Simulation summary

At the hybrid DFT (HSE06) level, a Sn<sub>Ta</sub> center in TaMg<sub>2</sub>N<sub>3</sub> (#12) (1 out of 6) shows a calculated maximum gap around the Fermi energy of 2.441 eV and a calculated E<sub>LUMO</sub> − E<sub>HOMO</sub> of 0.000 eV.